Simulation summary

Calculations on neutral interstitial P in orthorhombic GaIn₅P₆ in C222 (24 atoms per supercell) with SOGGA yield a calculated maximum gap around the Fermi energy of 0.282 eV and a calculated HOMO-LUMO gap of 0.000 eV. With HSE06, we obtain for trigonal Ir₂SrP₂ in P3₂ a calculated maximum gap around the Fermi energy of 0.673 eV and a calculated HOMO-LUMO gap of 0.673 eV. With HSE06, we obtain for Cl substituting for Br in Fr2LuAgBr6 in I4/mmm (1 in 18) a calculated maximum gap around the Fermi energy of 4.287 eV and a calculated HOMO-LUMO gap of 4.287 eV. When MoO3 (Pnma) is measured, the optical gap is 3.05 eV. Calculations on α-MoO3 in Pnma with DSH yield a calculated maximum gap around the Fermi energy of 3.854 eV and a calculated HOMO-LUMO gap of 3.854 eV.